ZrGe₂SiO₈ (Imm2); PBEsol (remark: doubtful: it includes the strain energy of another functional's geometry); total-energy difference E − E(ordered Cmm2): -4.761 meV/atom
Hf2SnSiO8 (Imm2); PBEsol (remark: doubtful: it includes the strain energy of another functional's geometry); total-energy difference E − E(ordered Cmm2): -10.99 meV/atom
Li₃TaSe₂Te₂ (Cc); PBEsol; total-energy difference E − E(ordered Cmm2): 1.153 meV/atom